Computed values

AuInTe2 in Pccm, sheet, 2 layers by PBEsol+D4 => cleavage energy E$_{cl}$ 0.5 J/m2
NbMoS$_3$Se in Pm, 2D form, thickness 1 layer by r²SCAN+D3(BJ) => near-Fermi-level density of states (DOS, window half-width ≈ 0.2 eV) 0.529 states/eV per atom
Ba3Fe3Si2TaO14 in P321, neutral O vacancy (site 1 of 3), 46-atom cell by PBEsol (remark: not the ground state) => net spin magnetisation per cell 30 μB, largest atomic spin magnetic moment 3.689 μB
ScGaN2 in P3m1, Sn substituting for Ga, 1 in 9 by revTPSS (remark: doubtful: it includes the strain energy of another functional's geometry) => energy of substitution 1.7 eV